Calculated properties

Compound & Space group & Functional & Result \\
\hline
Ca3Ni2Pt7 & R-3m & r²SCAN & average QTAIM atomic volume of Ca 12.9 Å^3; average QTAIM atomic volume of Ni 12.3 Å^3; average QTAIM atomic volume of Pt 21.0 Å^3 \\
Ba₈Sb₃PI₄ & R3̄m, rhombohedral & r²SCAN+rVV10 & average QTAIM atomic volume of Ba 31.2 Å^3; average QTAIM atomic volume of Sb 58.6 Å^3; average QTAIM atomic volume of P 47.8 Å^3; average QTAIM atomic volume of I 57.5 Å^3 \\
SrPd₂GeSi & P4/nmm, tetragonal & r²SCAN & average QTAIM atomic volume of Sr 17.6 Å^3; average QTAIM atomic volume of Pd 21.4 Å^3; average QTAIM atomic volume of Ge 18.8 Å^3; average QTAIM atomic volume of Si 16.5 Å^3 \\
Ca₂PdGa₇ & P4̄m2, tetragonal & r²SCAN & average QTAIM atomic volume of Ca 14.5 Å^3; average QTAIM atomic volume of Pd 22.5 Å^3; average QTAIM atomic volume of Ga 20.2 Å^3 \\
C₁₉H₁₆FN₃O & P1̄, triclinic & r²SCAN+rVV10 & average QTAIM atomic volume of C 10.2 Å^3; average QTAIM atomic volume of H 6.3 Å^3; average QTAIM atomic volume of O 18.0 Å^3; average QTAIM atomic volume of N 12.6 Å^3; average QTAIM atomic volume of F 14.8 Å^3 \\
Fe3Cr12S20 & P-1 & r²SCAN & average QTAIM atomic volume of Fe 10.6 Å^3; average QTAIM atomic volume of Cr 9.7 Å^3; average QTAIM atomic volume of S 22.2 Å^3 \\
Ti2Ni2PdPtAl2 & P-4m2 & r²SCAN & average QTAIM atomic volume of Ti 9.4 Å^3; average QTAIM atomic volume of Ni 15.6 Å^3; average QTAIM atomic volume of Pd 21.7 Å^3; average QTAIM atomic volume of Pt 24.9 Å^3; average QTAIM atomic volume of Al 7.2 Å^3 \\
TlCuAsO₄ & C2/c, monoclinic & r²SCAN+U & average QTAIM atomic volume of Tl 31.9 Å^3; average QTAIM atomic volume of Cu 12.2 Å^3; average QTAIM atomic volume of As 7.7 Å^3; average QTAIM atomic volume of O 15.2 Å^3 \\
Mg₃ZrPt₄ & P4/mmm, tetragonal & r²SCAN & average QTAIM atomic volume of Mg 5.1 Å^3; average QTAIM atomic volume of Zr 13.0 Å^3; average QTAIM atomic volume of Pt 25.2 Å^3 \\
Bi2Sn6Se9 & Cmcm & r²SCAN+rVV10 & average QTAIM atomic volume of Bi 24.2 Å^3; average QTAIM atomic volume of Sn 23.8 Å^3; average QTAIM atomic volume of Se 31.0 Å^3 \\
Au₃GaAl₂ & P2₁/m, monoclinic & r²SCAN & average QTAIM atomic volume of Au 25.1 Å^3; average QTAIM atomic volume of Ga 14.0 Å^3; average QTAIM atomic volume of Al 7.0 Å^3 \\
monobasic potassium phosphate & P2₁/c, monoclinic & r²SCAN & average QTAIM atomic volume of K 20.4 Å^3; average QTAIM atomic volume of H 1.2 Å^3; average QTAIM atomic volume of P 2.9 Å^3; average QTAIM atomic volume of O 17.6 Å^3 \\
ScCoRhSn & F-43m & r²SCAN & average QTAIM atomic volume of Sc 10.0 Å^3; average QTAIM atomic volume of Co 14.7 Å^3; average QTAIM atomic volume of Rh 20.3 Å^3; average QTAIM atomic volume of Sn 18.6 Å^3 \\
Y₅In₂Si & Pbam, orthorhombic & r²SCAN & average QTAIM atomic volume of Y 19.4 Å^3; average QTAIM atomic volume of In 42.3 Å^3; average QTAIM atomic volume of Si 38.6 Å^3 \\
Ta₃B₂ & P4/mbm, tetragonal & r²SCAN & average QTAIM atomic volume of Ta 13.7 Å^3; average QTAIM atomic volume of B 10.9 Å^3 \\
RbLaPuCl6 & P-31c & r²SCAN+U & average QTAIM atomic volume of Rb 30.0 Å^3; average QTAIM atomic volume of La 21.4 Å^3; average QTAIM atomic volume of Pu 24.2 Å^3; average QTAIM atomic volume of Cl 38.0 Å^3 \\
Ni₅GeSb & P4/mmm, tetragonal & r²SCAN & average QTAIM atomic volume of Ni 11.9 Å^3; average QTAIM atomic volume of Ge 13.6 Å^3; average QTAIM atomic volume of Sb 16.5 Å^3 \\
La₂PdIn₂ & C2/m, monoclinic & r²SCAN & average QTAIM atomic volume of La 26.0 Å^3; average QTAIM atomic volume of Pd 26.5 Å^3; average QTAIM atomic volume of In 33.2 Å^3 \\
Y₅BiP₄ & R3̄m, rhombohedral & r²SCAN & average QTAIM atomic volume of Y 15.5 Å^3; average QTAIM atomic volume of Bi 40.8 Å^3; average QTAIM atomic volume of P 31.4 Å^3 \\
MgHf₅Pd₆ & Immm, orthorhombic & r²SCAN & average QTAIM atomic volume of Mg 6.3 Å^3; average QTAIM atomic volume of Hf 14.1 Å^3; average QTAIM atomic volume of Pd 23.4 Å^3 \\
Ba₅Sb₈S₁₇ & C2/c, monoclinic & r²SCAN+rVV10 & average QTAIM atomic volume of Ba 26.8 Å^3; average QTAIM atomic volume of Sb 23.3 Å^3; average QTAIM atomic volume of S 29.8 Å^3 \\
YCrSb₃ & Pbcm, orthorhombic & r²SCAN & average QTAIM atomic volume of Y 16.7 Å^3; average QTAIM atomic volume of Cr 13.0 Å^3; average QTAIM atomic volume of Sb 30.7 Å^3 \\
Mn2Si2O7 & C2/m & r²SCAN+U & average QTAIM atomic volume of Mn 8.9 Å^3; average QTAIM atomic volume of Si 2.7 Å^3; average QTAIM atomic volume of O 14.1 Å^3 \\
Ca2Mg3Ag & P63/mmc & r²SCAN & average QTAIM atomic volume of Ca 17.5 Å^3; average QTAIM atomic volume of Mg 23.0 Å^3; average QTAIM atomic volume of Ag 52.0 Å^3 \\
Ba₂Rh₂Ge & C2/c, monoclinic & r²SCAN & average QTAIM atomic volume of Ba 26.6 Å^3; average QTAIM atomic volume of Rh 24.9 Å^3; average QTAIM atomic volume of Ge 22.5 Å^3 \\
NiPdTeO₆ & P4₂nm, tetragonal & r²SCAN+U & average QTAIM atomic volume of Ni 8.2 Å^3; average QTAIM atomic volume of Pd 10.9 Å^3; average QTAIM atomic volume of Te 8.9 Å^3; average QTAIM atomic volume of O 11.4 Å^3 \\
CaPd₂F₈ & C2/m, monoclinic & r²SCAN & average QTAIM atomic volume of Ca 12.1 Å^3; average QTAIM atomic volume of Pd 12.5 Å^3; average QTAIM atomic volume of F 14.9 Å^3 \\
Rb₄Au₂BiP & Amm2, orthorhombic & r²SCAN+rVV10 & average QTAIM atomic volume of Rb 30.3 Å^3; average QTAIM atomic volume of Au 34.8 Å^3; average QTAIM atomic volume of Bi 48.9 Å^3; average QTAIM atomic volume of P 36.6 Å^3 \\
FePa₂S₆ & P2₁/c, monoclinic & r²SCAN & average QTAIM atomic volume of Fe 9.9 Å^3; average QTAIM atomic volume of Pa 18.1 Å^3; average QTAIM atomic volume of S 22.8 Å^3 \\
trimagnesium diphosphide & P4₂/nmc, tetragonal & r²SCAN & average QTAIM atomic volume of Mg 6.7 Å^3; average QTAIM atomic volume of P 44.3 Å^3 \\
Ba₃BiSc₂O₉ & P3̄m1, trigonal & r²SCAN & average QTAIM atomic volume of Ba 22.6 Å^3; average QTAIM atomic volume of Bi 11.8 Å^3; average QTAIM atomic volume of Sc 8.2 Å^3; average QTAIM atomic volume of O 13.9 Å^3 \\
Hf₈Zn₂C₃N₃ & P3̄m1, trigonal & r²SCAN & average QTAIM atomic volume of Hf 12.6 Å^3; average QTAIM atomic volume of Zn 22.6 Å^3; average QTAIM atomic volume of C 13.6 Å^3; average QTAIM atomic volume of N 12.3 Å^3 \\